Calculations on a surface Hf atom (bonded to 6 O, and to Cl of the adsorbate; 1.5 Å below the adsorbate-free surface's top heavy atom; one of 2 alike) beside reacted SiCl2 (split into ClSi (on Hf and O) and Cl (on Hf)) on hydroxylated m-HfO2(-111) with terminal and bridging OH coverages of 2.3 and 2.3 nm⁻² (at a coverage of 0.76/nm²) with r2SCAN+rVV10 (remark: other products may be lower) yield a minimum Hf–O bond length of 2.10 Å, a length of the longest hafnium–oxygen bond of 2.23 Å and a Hf(surface)-Cl(adsorbate) bond distance of 2.48 Å.